{"formula": "low-cristobalite SiO₂(101) with 4.9 single silanol groups per square nanometre", "case": "reaction O-SiMe3* + Sn(NMe2)4 → O-Sn(NMe2)3* + SiMe3(NMe2) (inhibitor's displacement; following O-H* + SiMe3(NMe2) → O-SiMe3* + HNMe2; the grafted Si is bonded to one O of the surface), in-plane supercell area 1.63 nm²", "xc": "HSE06-D3(BJ)//r2SCAN+rVV10", "remark": "not checked against measurements", "adsorption energy before reaction (negative if bound) [eV]": -1.35, "reaction energy with both reactants and products at infinite separation [eV]": -0.37, "reaction energy at the most stable site found, from separated reactants to separated products [eV]": -0.45, "E_rxn with the gaseous product still adsorbed, relative to the separated reactants [eV]": -0.03}
{"formula": "clean Si(001)-(2×1) surface", "case": "band of the Si-Si stretch of SiH3 bonded to Si (one mode per cell) at the reacting site after the step Si2H6(g) → Si2H5* + H* (at the two atoms of one dimer (bare Si and bare C)), 2.4 nm² per periodic cell", "xc": "r2SCAN+rVV10", "remark": "the product may have lower forms", "mean length of the bonds involved in the stretch [Å]": 2.347, "Cartesian spring constant between the bonded atoms along the internuclear axis [eV/Å²]": 9.5, "share of the assigned vibration in the band [%]": 64}
{"formula": "niobium subcarbide", "sg": "Pnma", "case": "r2SCAN-relaxed structure, b < c < a", "xc": "r2SCAN + SOC + Boltzmann transport with a constant mean free path", "remark": "the same calculation in r2SCAN missed its lab check", "Hall carrier density at 295 K from the absolute value of the average Hall coefficient [×10²² cm⁻³]": 0.359, "Hall mobility μ_H at 295 K per nanometer of mean free path [cm² V⁻¹ s⁻¹]": 4.25}
{"formula": "In₃AlAs₄", "sg": "P-43m", "case": "interstitial chromium atom (Crᵢ), chemically ordered alloy", "xc": "DD-RSH-CAM", "remark": "a lower state may be missing; a charge may not be stable; a further charge may be stable; this method missed its lab check", "maximum stable charge state [e]": 2}
{"formula": "aluminium diboride", "sg": "P6/mmm", "xc": "hybrid DFT (HSE06)", "remark": "not checked against measurements", "product of bulk resistivity and electron mean free path for current along a, with constant mean free path [×10⁻¹⁶ Ω m²]": 11.0, "ρ₀λ product along c (constant mean free path approximation) [×10⁻¹⁶ Ω m²]": 6.95, "direction-averaged ρ₀λ product (constant mean free path approximation) [×10⁻¹⁶ Ω m²]": 9.21}
{"formula": "m-Hf₀.₅Zr₀.₅O₂ (-111) slab in vacuum (P21/c, 8 cation layers)", "case": "alternating Hf/Zr planes, optimized in-plane lattice constants, areas from the as-cut cell, no adsorbates", "xc": "r2SCAN+rVV10", "remark": "not checked against measurements; the k-mesh can miss a band edge", "higher of the two faces' vacuum levels minus the valence band edge energy [eV]": 6.88, "surface ionization potential on the side where the vacuum level lies lower [eV]": 6.83, "electron affinity of the surface with the higher vacuum level [eV]": 2.99, "depth of the conduction band minimum below the lower of the two surface vacuum levels [eV]": 2.94, "calculated electronic band gap (counting any surface states) [eV]": 3.9}
{"formula": "shorted metal-ferroelectric-metal structure of Pca2_1 Hf₀.₅Zr₀.₅O₂(001) with Pt(110) as top and bottom electrodes", "case": "8 cation planes thick, ordered alloy, fcc Pt strained to fit the film, abrupt single-domain model, polarization counted from cubic fluorite, polarized from bottom to top, with one O vacancy in the outermost layer at the bottom interface, one per 79 Å², neutral cell, planes counted from the interface that the polarization points away from", "xc": "r2SCAN+rVV10", "remark": "not checked against measurements; the electrode is strained by up to 5.7%; an electrode reconstructed", "layer-resolved out-of-plane cation–anion polar shift (cation layer 2) [Å]": 0.32, "layer-resolved out-of-plane cation–anion polar shift (cation layer 3) [Å]": 0.33, "layer-resolved out-of-plane cation–anion polar shift (cation layer 4) [Å]": 0.33, "layer-resolved out-of-plane cation–anion polar shift (cation layer 5) [Å]": 0.34, "layer-resolved out-of-plane cation–anion polar shift (cation layer 6) [Å]": 0.34, "layer-resolved out-of-plane cation–anion polar shift (cation layer 7) [Å]": 0.36}
{"formula": "gas-phase dissociative ionization e⁻ + TaF5(NCMe) → TaF5 + MeCN⁺ + 2 e⁻", "case": "NCMe: acetonitrile", "xc": "B2GP-PLYP-D3(BJ)//ωB97X-D3(BJ)", "remark": "not checked against measurements", "thermochemical threshold E_th(0 K) [eV]": 13.10}
{"formula": "amorphous InGaZnO₄ surface bearing 6.9 OH per square nanometre", "case": "etch step HF(g) → F (on 1 Ga) + H (on 1 O) (HF splitting its H-F bond, starting over Ga and O), 1.16 nm² slab cell", "xc": "RPBE//r2SCAN+rVV10", "remark": "not checked against measurements; one patch of a glass that a learned potential made; the surface is metastable, as it has a lower form", "adsorption energy before reaction (negative if bound) [eV]": -0.51, "reaction energy ΔE_r from the isolated reactants to the product [eV]": -0.30}
{"formula": "adsorbate-free CoSi₂(111) cut to expose an intact Si-Co-Si sandwich layer", "case": "C atom (bonded to 3 H and C; one of 4 alike) of intact adsorbed SiH2(NEt2)2, coverage 0.91 × 10¹⁴ cm⁻²", "xc": "r2SCAN+rVV10", "remark": "partly dissociated, with a bond stretched by over 18%; at best metastable, as a reacted form is lower", "d(C–H) [Å]": 1.09, "bonded C–C distance [Å]": 1.51, "z coordinate relative to the highest non-hydrogen atom of the slab without adsorbate [Å]": 3.0}
{"formula": "a free-standing (111) film of 3 cation layers cut from non-polar orthorhombic (Pbcn) ZrO2", "case": "indexed on a 5.0 × 5.6 × 5.2 Å cell, bare", "xc": "one-shot HSE06 on r2SCAN+rVV10 orbitals and geometries", "remark": "not checked against measurements; the Pbcn crystal isn't quite a minimum; the film left that phase as it relaxed, and what it became depends on the search; the k-mesh can miss a band edge", "average ionization potential of the two surfaces [eV]": 7.89, "χ (mean of both faces) [eV]": 2.33, "calculated electronic band gap (counting any surface states) [eV]": 5.5}
{"formula": "clean Al(110) surface after uptake of 4.4 S atoms/nm²", "case": "reaction S(g) → S(surface), 0.90 nm² slab cell", "xc": "rev-vdW-DF2//r2SCAN+rVV10", "remark": "r2SCAN+rVV10 missed its lab check; a rebuilt layer, which a real surface needn't reach", "mean ΔE_rxn from zero up to this coverage [eV]": -5.04}